crystal  system  method  remark  average initial-state O 1s core-level binding energy shift relative to the same atoms in the defect-free structure [eV]
am-InGaZnO4  13 O atoms (those within 4 Å of the defect) at an O vacancy (charge +2; the missing O was bonded to 2 In and 1 Zn; nearest metals In at 1.9 Å, In at 2.3 Å, Zn at 2.4 Å, Ga at 3.4 Å and Ga at 3.5 Å)  r2SCAN  not checked against measurements; a learned potential made the glass; includes a lasting rearrangement of the glass; without the cell's charged background, about 0.2 eV higher per unit of positive charge  0.10